Computed values

Rh (Fm-3m), free-standing 0.94 nm thick (110) film, 7 atomic layers, 300 K, current along [1-10] by RPBE on rescaled r2SCAN geometries (remark: not checked against measurements; functionals differ widely on its moments) -> ballistic conductance per width G/W at -0.2 eV relative to the Fermi level 21.0 G₀/nm, ballistic conductance per width G/W at -0.1 eV relative to the Fermi level 22.7 G₀/nm, ballistic conductance per width G/W at +0.1 eV relative to the Fermi level 21.4 G₀/nm, ballistic conductance per width G/W at +0.2 eV relative to the Fermi level 20.7 G₀/nm
tetragonal MoSi2 (molybdenum disilicide) (I4/mmm), free-standing (101) slab, 0.59 nm thick,, [010] transport at 300 K, 6 atomic layers, two Si-terminated surfaces with an as-cut outer Si–Mo interlayer distance of 0.99 Å by RPBE on rescaled r2SCAN geometries (remark: not checked against measurements) -> ballistic Landauer conductance per width 4.94 G₀/nm, ballistic conductance per unit cross-sectional area 0.641 ×10¹⁵ S/m², ballistic conductance per area normalized to the bulk value 5.74, σ/σ_bulk in the constant relaxation time approximation with τ = τ_bulk 4.12
hexagonal MoP (molybdenum phosphide) (P-6m2), free-standing (10-10) slab, 0.84 nm thick,, thickness: 6 atomic layers, surfaces: nonequivalent, top termination: P, temperature: 300 K, current direction: [1-210] by r²SCAN (remark: not checked against measurements) -> ballistic conductance per width G/W at -0.2 eV relative to the Fermi level 6.96 G₀/nm, ballistic conductance per width G/W at -0.1 eV relative to the Fermi level 7.19 G₀/nm, ballistic conductance per width G/W at +0.1 eV relative to the Fermi level 7.91 G₀/nm, ballistic conductance per width G/W at +0.2 eV relative to the Fermi level 6.96 G₀/nm
Al3Ti (I4/mmm), free-standing 0.23 nm thick (112) film, D022 structure, 1 atomic layer, 300 K, current along [11-1] by RPBE on rescaled r2SCAN geometries (remark: not checked against measurements) -> ballistic conductance per width G/W at -0.2 eV relative to the Fermi level 3.45 G₀/nm, ballistic conductance per width G/W at -0.1 eV relative to the Fermi level 3.10 G₀/nm, ballistic conductance per width G/W at +0.1 eV relative to the Fermi level 2.60 G₀/nm, ballistic conductance per width G/W at +0.2 eV relative to the Fermi level 2.71 G₀/nm
cubic PtAl (P213), free-standing (110) slab, 0.34 nm thick,, 6 atomic layers thick, Al outermost and Al/Pt second on each side, 0.65 Å apart before relaxation, current in the [1-10] direction at 300 K by r²SCAN (remark: not checked against measurements) -> ballistic conductance per width G/W at -0.2 eV relative to the Fermi level 2.11 G₀/nm, ballistic conductance per width G/W at -0.1 eV relative to the Fermi level 2.17 G₀/nm, ballistic conductance per width G/W at +0.1 eV relative to the Fermi level 2.79 G₀/nm, ballistic conductance per width G/W at +0.2 eV relative to the Fermi level 2.77 G₀/nm
cubic Ta (tantalum) (Im-3m), free-standing (111) slab, 1.15 nm thick,, 12 ML, T = 300 K, I ∥ [1-21] by RPBE on rescaled r2SCAN geometries (remark: not checked against measurements; functionals differ widely on its moments) -> ballistic conductance per width G/W at -0.2 eV relative to the Fermi level 10.8 G₀/nm, ballistic conductance per width G/W at -0.1 eV relative to the Fermi level 9.17 G₀/nm, ballistic conductance per width G/W at +0.1 eV relative to the Fermi level 7.55 G₀/nm, ballistic conductance per width G/W at +0.2 eV relative to the Fermi level 7.29 G₀/nm
cubic CoSi2 (cobalt disilicide) (Fm-3m), free-standing (100) slab, 0.71 nm thick,, conduction along [011] at 300 K, ordered array of 7.1 nitrogen adatoms per nm² on the upper face of 5 atomic layers ending in silicon on both sides by RPBE on rescaled r2SCAN geometries (remark: not checked against measurements) -> ballistic conductance per width G/W at -0.2 eV relative to the Fermi level 4.85 G₀/nm, ballistic conductance per width G/W at -0.1 eV relative to the Fermi level 4.90 G₀/nm, ballistic conductance per width G/W at +0.1 eV relative to the Fermi level 4.45 G₀/nm, ballistic conductance per width G/W at +0.2 eV relative to the Fermi level 4.53 G₀/nm
NiAl (Pm-3m), free-standing 0.81 nm thick (110) film, 4 atomic layers, 300 K, current along [1-10] by r²SCAN (remark: not checked against measurements) -> ballistic conductance per width G/W at -0.2 eV relative to the Fermi level 8.92 G₀/nm, ballistic conductance per width G/W at -0.1 eV relative to the Fermi level 9.85 G₀/nm, ballistic conductance per width G/W at +0.1 eV relative to the Fermi level 11.6 G₀/nm, ballistic conductance per width G/W at +0.2 eV relative to the Fermi level 11.8 G₀/nm
cubic RhAl (rhodium aluminide) (Pm-3m), free-standing (110) slab, 4 nm thick,, 19 ML, T = 300 K, I ∥ [001] by PBEsol on rescaled r2SCAN geometries (remark: not checked against measurements) -> ballistic Landauer conductance per width 25.0 G₀/nm, ballistic conductance per unit cross-sectional area 0.486 ×10¹⁵ S/m², ballistic conductance per area normalized to the bulk value 1.01, σ/σ_bulk in the constant relaxation time approximation with τ = τ_bulk 0.871
Ru (P63/mmc), free-standing 1.07 nm thick (0001) film, 5 atomic layers, with 7.9 F atoms/nm² adsorbed in an ordered layer on the top face, 300 K, current along [1-100] by PBEsol on rescaled r2SCAN geometries (remark: not checked against measurements) -> ballistic conductance per width G/W at -0.2 eV relative to the Fermi level 18.0 G₀/nm, ballistic conductance per width G/W at -0.1 eV relative to the Fermi level 20.3 G₀/nm, ballistic conductance per width G/W at +0.1 eV relative to the Fermi level 21.4 G₀/nm, ballistic conductance per width G/W at +0.2 eV relative to the Fermi level 21.4 G₀/nm
cubic Mo (molybdenum) (Im-3m), free-standing (110) slab, 0.67 nm thick,, 3 ML, T = 300 K, I ∥ [001] by RPBE on rescaled r2SCAN geometries (remark: not checked against measurements) -> ballistic conductance per width G/W at -0.2 eV relative to the Fermi level 15.1 G₀/nm, ballistic conductance per width G/W at -0.1 eV relative to the Fermi level 13.6 G₀/nm, ballistic conductance per width G/W at +0.1 eV relative to the Fermi level 13.8 G₀/nm, ballistic conductance per width G/W at +0.2 eV relative to the Fermi level 14.4 G₀/nm
NbAs (I41md), free-standing 0.59 nm thick (001) film, 4 atomic layers, unlike faces with the top one Nb-terminated, with 8.3 Cl atoms/nm² adsorbed in an ordered layer on the top face, 300 K, current along the less conductive in-plane <100> axis by RPBE on rescaled r2SCAN geometries (remark: not checked against measurements) -> ballistic Landauer conductance per width 1.95 G₀/nm, ballistic conductance per unit cross-sectional area 0.254 ×10¹⁵ S/m², ballistic conductance per area normalized to the bulk value 4.75, σ/σ_bulk in the constant relaxation time approximation with τ = τ_bulk 2.27, ballistic conductance normalized to the clean-film value in the same crystallographic direction 0.546
cubic Al (aluminum) (Fm-3m), free-standing (111) slab, 1.15 nm thick,, 5 atomic layers thick, top surface covered by an ordered nitrogen overlayer at 7.3 atoms nm⁻², T = 300 K, current ∥ [1-21] by PBEsol on rescaled r2SCAN geometries (remark: not checked against measurements) -> ballistic conductance per width G/W at -0.2 eV relative to the Fermi level 11.1 G₀/nm, ballistic conductance per width G/W at -0.1 eV relative to the Fermi level 12.2 G₀/nm, ballistic conductance per width G/W at +0.1 eV relative to the Fermi level 12.6 G₀/nm, ballistic conductance per width G/W at +0.2 eV relative to the Fermi level 11.9 G₀/nm
Al3Sc (Pm-3m), free-standing 1.42 nm thick (111) film, 6 atomic layers, 300 K, current along [10-1] by r²SCAN (remark: not checked against measurements) -> ballistic conductance per width G/W at -0.2 eV relative to the Fermi level 8.52 G₀/nm, ballistic conductance per width G/W at -0.1 eV relative to the Fermi level 7.01 G₀/nm, ballistic conductance per width G/W at +0.1 eV relative to the Fermi level 7.04 G₀/nm, ballistic conductance per width G/W at +0.2 eV relative to the Fermi level 6.72 G₀/nm
cubic RuAl (ruthenium aluminide) (Pm-3m), free-standing (100) slab, 1.94 nm thick,, conduction along [010] at 300 K, 13 layers of atoms, each face ending in aluminum by r²SCAN (remark: not checked against measurements) -> ballistic Landauer conductance per width 24.9 G₀/nm, ballistic conductance per unit cross-sectional area 0.994 ×10¹⁵ S/m², ballistic conductance per area normalized to the bulk value 0.784, σ/σ_bulk in the constant relaxation time approximation with τ = τ_bulk 0.749
cubic Mo3Al (Pm-3n), free-standing (100) slab, 0.93 nm thick,, 7 atomic planes ending in Al/Mo at each surface, along whichever <100> direction in the film plane conducts better, 300 K by r²SCAN (remark: not checked against measurements) -> ballistic Landauer conductance per width 7.70 G₀/nm, ballistic conductance per unit cross-sectional area 0.643 ×10¹⁵ S/m², ballistic conductance per area normalized to the bulk value 1.12, σ/σ_bulk in the constant relaxation time approximation with τ = τ_bulk 0.964
cubic Pt (platinum) (Fm-3m), free-standing (100) slab, 1.76 nm thick,, 9 ML, T = 300 K, I ∥ [011] by PBEsol + non-self-consistent spin-orbit coupling (remark: not checked against measurements) -> ballistic conductance per width G/W at -0.2 eV relative to the Fermi level 30.8 G₀/nm, ballistic conductance per width G/W at -0.1 eV relative to the Fermi level 31.7 G₀/nm, ballistic conductance per width G/W at +0.1 eV relative to the Fermi level 28.3 G₀/nm, ballistic conductance per width G/W at +0.2 eV relative to the Fermi level 25.9 G₀/nm
cubic IrAl (Pm-3m), free-standing (110) slab, 1.91 nm thick,, 9 ML, T = 300 K, I ∥ [001] by r²SCAN (remark: not checked against measurements) -> ballistic conductance per width G/W at -0.2 eV relative to the Fermi level 13.1 G₀/nm, ballistic conductance per width G/W at -0.1 eV relative to the Fermi level 12.5 G₀/nm, ballistic conductance per width G/W at +0.1 eV relative to the Fermi level 11.7 G₀/nm, ballistic conductance per width G/W at +0.2 eV relative to the Fermi level 10.9 G₀/nm
cubic TiN (titanium nitride) (Fm-3m), free-standing (110) slab, 0.45 nm thick,, 3 ML, T = 300 K, I ∥ [001] by RPBE on rescaled r2SCAN geometries (remark: not checked against measurements) -> ballistic Landauer conductance per width 4.87 G₀/nm, ballistic conductance per unit cross-sectional area 0.832 ×10¹⁵ S/m², ballistic conductance per area normalized to the bulk value 0.758, σ/σ_bulk in the constant relaxation time approximation with τ = τ_bulk 0.438
cubic Ir (iridium) (Fm-3m), free-standing (111) slab, 1.11 nm thick,, 5 atomic layers thick, top surface covered by an ordered fluorine overlayer at 7.8 atoms nm⁻², T = 300 K, current ∥ [10-1] by PBEsol on rescaled r2SCAN geometries (remark: not checked against measurements) -> ballistic conductance per width G/W at -0.2 eV relative to the Fermi level 21.3 G₀/nm, ballistic conductance per width G/W at -0.1 eV relative to the Fermi level 22.6 G₀/nm, ballistic conductance per width G/W at +0.1 eV relative to the Fermi level 20.0 G₀/nm, ballistic conductance per width G/W at +0.2 eV relative to the Fermi level 20.3 G₀/nm
Cu (Fm-3m), free-standing 1.24 nm thick (111) film, 6 atomic layers, with 9 N atoms/nm² adsorbed in an ordered layer on the top face, 300 K, current along [10-1] by PBEsol on rescaled r2SCAN geometries (remark: not checked against measurements) -> ballistic conductance per width G/W at -0.2 eV relative to the Fermi level 11.5 G₀/nm, ballistic conductance per width G/W at -0.1 eV relative to the Fermi level 11.8 G₀/nm, ballistic conductance per width G/W at +0.1 eV relative to the Fermi level 11.4 G₀/nm, ballistic conductance per width G/W at +0.2 eV relative to the Fermi level 11.0 G₀/nm
cubic Au (gold) (Fm-3m), free-standing (111) slab, 1.91 nm thick,, 8 ML, T = 300 K, I ∥ [10-1] by RPBE on rescaled r2SCAN geometries (remark: not checked against measurements) -> ballistic conductance per width G/W at -0.2 eV relative to the Fermi level 21.3 G₀/nm, ballistic conductance per width G/W at -0.1 eV relative to the Fermi level 21.5 G₀/nm, ballistic conductance per width G/W at +0.1 eV relative to the Fermi level 22.2 G₀/nm, ballistic conductance per width G/W at +0.2 eV relative to the Fermi level 22.5 G₀/nm
NiSi (Pnma), free-standing 0.67 nm thick (010) film, 4 atomic layers, with 3.5 O atoms/nm² adsorbed in an ordered layer on the top face, 300 K, current along [001] by r²SCAN (remark: not checked against measurements) -> ballistic conductance per width G/W at -0.2 eV relative to the Fermi level 2.84 G₀/nm, ballistic conductance per width G/W at -0.1 eV relative to the Fermi level 2.95 G₀/nm, ballistic conductance per width G/W at +0.1 eV relative to the Fermi level 2.47 G₀/nm, ballistic conductance per width G/W at +0.2 eV relative to the Fermi level 3.38 G₀/nm
cubic Co (cobalt) (Fm-3m), free-standing (100) slab, 0.69 nm thick,, 4 ML, T = 300 K, I ∥ [011] by r2SCAN on rescaled PBEsol geometries (remark: not checked against measurements; a lower magnetic state may have been missed) -> ballistic conductance per width G/W at -0.2 eV relative to the Fermi level 12.2 G₀/nm, ballistic conductance per width G/W at -0.1 eV relative to the Fermi level 12.0 G₀/nm, ballistic conductance per width G/W at +0.1 eV relative to the Fermi level 13.4 G₀/nm, ballistic conductance per width G/W at +0.2 eV relative to the Fermi level 13.3 G₀/nm